DFT results

Q: What does DFT-HSE06 give for Br on Te's site in free-standing monolayer 2H-MoTe2 (remark: such sites, shapes and spins missed their lab check)?
A: The Bader charge of the Br atom (charge -1) is -0.52 e.

Q: What does r²SCAN+rVV10 give for a Br-for-Se substitution (BrSe) in γ-InSe (3a site, CN = 3 (In), d$_{avg}$ = 2.65 Å)?
A: The Bader charge of the Br atom (defect charge +1) is -0.56 e.